First-principles data

- ZrTi2N in Cmmm: r²SCAN magnetic moment per atom 0.00 Bohr magnetons per atom
- AgPt₂Sm₂ in P4/mbm: PBE (remark: 4f moments left out) magnetic moment per atom 0.00 Bohr magnetons per atom
- InTlS₂-III in P6₃/mmc: r2SCAN+rVV10 magnetic moment per atom 0.00 Bohr magnetons per atom
- Ca2AuBi in P21/m: PBE magnetic moment per atom 0.00 Bohr magnetons per atom
- MnLi₂O₂ in Immm: r²SCAN magnetic moment per atom 0.00 Bohr magnetons per atom
- B1 CaSe: r²SCAN magnetic moment per atom 0.00 Bohr magnetons per atom
- PbSb2O6-type SrSb₂O₆: HSE06 magnetic moment per atom 0.00 Bohr magnetons per atom
- RuCa₂Si₂ in C2/m: r²SCAN magnetic moment per atom 0.00 Bohr magnetons per atom